Computed values

Li on Cd's site in CdGa4Sb4Se [R3m] was studied in r2SCAN+rVV10 with HSE06 band edges, where its acceptor level (0/-1) above Ev equals 0.03 eV and its acceptor level (0/-1) below Ec equals 0.77 eV.

Interstitial H neighboring interstitial H (H(i)–H(i)) in Si2N2O [Cmc21, No. 36] was studied in PBE0, where its transition level (+2/0) above Ev equals 2.15 eV.

Interstitial Cu neighboring substitutional C on the Si site (Cu(i)–C(Si)) in alpha-quartz SiO2 was studied in DFT (r2SCAN) (remark: C_Si–Cu_i can rearrange into a lower defect), where its double donor level (+2/+1) above Ev equals 1.15 eV and its donor level (+1/0) above Ev equals 3.64 eV.

P vacancy in Zn2Ge2AsP3 [C2] (site 2b at 0 0.76 0.5) was studied in hybrid DFT (HSE06), where its donor level (+1/0) above Ev equals 0.46 eV, its donor level (+1/0) below Ec equals 1.34 eV, its acceptor level (0/-1) above Ev equals 0.71 eV and its acceptor level (0/-1) below Ec equals 1.09 eV.

Substitutional C on the N site (C(N)) in Ca4MgSi2N6 [Fddd, No. 70] (site 16f at 0.12 0.49 0.12) was studied in r2SCAN with HSE06 band edges (remark: further charges may be stable), where its acceptor level (0/-1) above Ev equals 1.30 eV and its acceptor level (0/-1) below Ec equals 2.35 eV.

The Te self-interstitial (Te(i)) in Ba2CaTe3 [P-3m1, No. 164] was studied in r2SCAN+rVV10 with HSE06 band edges, where its double donor level (+2/+1) above Ev equals 0.07 eV, its double donor level (+2/+1) below Ec equals 2.12 eV, its donor level (+1/0) above Ev equals 0.21 eV and its donor level (+1/0) below Ec equals 1.97 eV.

Within hybrid DFT (HSE06), substitutional Sb on the Ge site (Sb(Ge)) in chalcopyrite CdGeAs2 [I-42d, No. 122] is found to have a donor level (+1/0) above Ev of 0.52 eV and a donor level (+1/0) below Ec of 0.00 eV.

Within hybrid DFT (HSE06), Mn on Cu's site in CaCuSF [P4/nmm] is found to have a donor level (+1/0) above Ev of 2.35 eV and a donor level (+1/0) below Ec of 0.54 eV.

Within hybrid DFT (HSE06), substitutional P on the Si site (P(Si)) in HP2-SiS2 (site 4e at 0.2 0.13 0.66) is found to have a donor level (+1/0) above Ev of 2.55 eV, a donor level (+1/0) below Ec of 1.32 eV, an acceptor level (0/-1) above Ev of 2.58 eV and an acceptor level (0/-1) below Ec of 1.28 eV.

Within hybrid DFT (HSE06), antisite Se on the In sublattice (Se(In)) in SrIn2Se4 [Fddd, No. 70] (site 32h at 0.09 0.0 0.95) is found to have a triple donor level (+3/+2) above Ev of 0.26 eV, a triple donor level (+3/+2) below Ec of 2.29 eV, a double donor level (+2/+1) above Ev of 0.28 eV, a double donor level (+2/+1) below Ec of 2.27 eV, a donor level (+1/0) above Ev of 1.08 eV and a donor level (+1/0) below Ec of 1.47 eV.

Within r2SCAN with HSE06 band edges, substitutional La on the Ca site (La(Ca)) in cubic inverse perovskite Ca3GeO is found to have a donor level (+1/0) above Ev of 0.48 eV and a donor level (+1/0) below Ec of 0.00 eV.

A vacancy on the N sublattice (V(N)) in PtO2N2 [R-3m, No. 166] was studied in DD-RSH-CAM, where its donor level (+1/0) above Ev equals 0.96 eV and its donor level (+1/0) below Ec equals 3.79 eV.